Computed values

When the (10-10) surface of RhCo in P63/mmc (6.9 Å film) is calculated with GGA-PBE, the electronic DOS in a window of about ±0.2 eV centered on the Fermi energy is 1.405 states/eV per atom, the spin polarization P close to the Fermi level is -23.40 % and the maximum atom-resolved spin moment is 1.921 μ_B.
When a sheet of HfZrSe2Te2 in Cm (1 layer) is calculated with rev-vdW-DF2, the electronic DOS in a window of about ±0.2 eV centered on the Fermi energy is 0.180 states/eV per atom.
We ran r2SCAN+rVV10 on monoclinic NbMoSe4 in #8 and found that its electronic DOS in a window of about ±0.2 eV centered on the Fermi energy is 0.516 states/eV per atom.
We ran LDA (VWN) on a freestanding sheet of rhombohedral NbSTe in #160 (1 layer) and found that its electronic DOS in a window of about ±0.2 eV centered on the Fermi energy is 1.138 states/eV per atom.
We ran GGA-PBEsol on trigonal Pt2SSeTe2 in #156 and found that its electronic DOS in a window of about ±0.2 eV centered on the Fermi energy is 0.319 states/eV per atom.
We ran r²SCAN on orthorhombic TaPtAl2 in #26 and found that its electronic DOS in a window of about ±0.2 eV centered on the Fermi energy is 0.457 states/eV per atom.
We ran GGA-PBEsol on rocksalt ZrN in #225 and found that its electronic DOS in a window of about ±0.2 eV centered on the Fermi energy is 0.329 states/eV per atom and its mean Fermi velocity ⟨vF⟩ is 10.38 10⁵ m/s.
We ran DFT-LDA on the (100) face of orthorhombic PdNiB in #31 (7.7 Å film) and found that its electronic DOS in a window of about ±0.2 eV centered on the Fermi energy is 0.519 states/eV per atom.
We ran r²SCAN on ε-TiH2 in #139 and found that its electronic DOS in a window of about ±0.2 eV centered on the Fermi energy is 0.354 states/eV per atom.
When hexagonal VS2 in #194 is calculated with GGA-PBEsol, the electronic DOS in a window of about ±0.2 eV centered on the Fermi energy is 0.733 states/eV per atom, the spin polarization P close to the Fermi level is -20.77 % and the maximum atom-resolved spin moment is 0.414 μ_B.
When a sheet of NbS2 in P63mc (4 layers) is calculated with LDA (VWN), the electronic DOS in a window of about ±0.2 eV centered on the Fermi energy is 0.569 states/eV per atom.
When the (0001) face of hcp Ru (6.4 Å film) is calculated with GGA-PBEsol, the electronic DOS in a window of about ±0.2 eV centered on the Fermi energy is 0.932 states/eV per atom.
We ran r²SCAN on monoclinic Zr2Ti2NbN5 in #12 and found that its electronic DOS in a window of about ±0.2 eV centered on the Fermi energy is 0.372 states/eV per atom.
When NiSnSb2 in R3m is calculated with GGA-PBE, the electronic DOS in a window of about ±0.2 eV centered on the Fermi energy is 0.612 states/eV per atom and the mean Fermi velocity ⟨vF⟩ is 5.807 10⁵ m/s.
We ran GGA-PBEsol on the (111) face of cubic Fe in #225 (3.9 Å film) (remark: doubtful) and found that its electronic DOS in a window of about ±0.2 eV centered on the Fermi energy is 1.967 states/eV per atom.
We ran GGA-PBE on the (001) face of S-MgCuAl2 (10.6 Å film) and found that its electronic DOS in a window of about ±0.2 eV centered on the Fermi energy is 0.407 states/eV per atom.
We ran GGA-PBEsol on the (11-20) surface of WC-type MoN in P-6m2 (5.7 Å film) and found that its electronic DOS in a window of about ±0.2 eV centered on the Fermi energy is 0.469 states/eV per atom.
We ran GGA-PBEsol on the (110) face of CsCl-type IrAl (4.2 Å film) and found that its electronic DOS in a window of about ±0.2 eV centered on the Fermi energy is 0.747 states/eV per atom.
We ran GGA-PBEsol on the (001) face of monoclinic Au4Ag in #12 (6.1 Å film) and found that its electronic DOS in a window of about ±0.2 eV centered on the Fermi energy is 0.327 states/eV per atom.
We ran GGA-PBE on orthorhombic PtNiSi2 in #31 and found that its electronic DOS in a window of about ±0.2 eV centered on the Fermi energy is 0.271 states/eV per atom.
We ran GGA-PBE on the (110) face of tetragonal ordered RuGe0.5Si0.5 in #123 (8.3 Å film) and found that its electronic DOS in a window of about ±0.2 eV centered on the Fermi energy is 0.457 states/eV per atom.
When the (10-10) face of C14 HfAl2 (13.5 Å film) is calculated with GGA-PBEsol, the electronic DOS in a window of about ±0.2 eV centered on the Fermi energy is 0.454 states/eV per atom.
When the (110) face of orthorhombic ZrTiGe2Si2 in #22 (4.4 Å film) is calculated with rev-vdW-DF2, the electronic DOS in a window of about ±0.2 eV centered on the Fermi energy is 0.528 states/eV per atom.
We ran GGA-PBEsol on a (100) surface slab of TiSi (about 11 Å thick, with Ta for the outermost Ti) (remark: doubtful) and found that its electronic DOS in a window of about ±0.2 eV centered on the Fermi energy is 0.630 states/eV per atom.
We ran GGA-PBE on the (100) face of monoclinic Mo4Re in #12 (12.7 Å film) and found that its electronic DOS in a window of about ±0.2 eV centered on the Fermi energy is 0.832 states/eV per atom.
When the (11-20) face of trigonal VSiC2 in #156 (4.7 Å film) is calculated with DFT-LDA, the electronic DOS in a window of about ±0.2 eV centered on the Fermi energy is 0.402 states/eV per atom.
We ran GGA-PBEsol on a (10-10) surface slab of AuCdSn2 (about 12 Å thick (on the ordered crystal's own axes), with Sb for the outermost Sn) (remark: doubtful) and found that its electronic DOS in a window of about ±0.2 eV centered on the Fermi energy is 0.433 states/eV per atom.
We ran GGA-PBE on BaNiS2 in P4/nmm and found that its electronic DOS in a window of about ±0.2 eV centered on the Fermi energy is 0.444 states/eV per atom.
When the (111) face of L12 AlFe3 in #221 (8.3 Å film) is calculated with r2SCAN+rVV10, the electronic DOS in a window of about ±0.2 eV centered on the Fermi energy is 0.683 states/eV per atom, the spin polarization P close to the Fermi level is -66.93 % and the maximum atom-resolved spin moment is 2.714 μ_B.
When monoclinic Y2AlSnSi2 in #12 is calculated with WC, the electronic DOS in a window of about ±0.2 eV centered on the Fermi energy is 0.383 states/eV per atom.
We ran GGA-PBE on the (001) face of orthorhombic NbPdSi in #62 (14.8 Å film) and found that its electronic DOS in a window of about ±0.2 eV centered on the Fermi energy is 0.659 states/eV per atom.
We ran PBE+SOC on the (001) surface of MgAg2 in Immm (17.7 Å film) and found that its electronic DOS in a window of about ±0.2 eV centered on the Fermi energy is 0.300 states/eV per atom.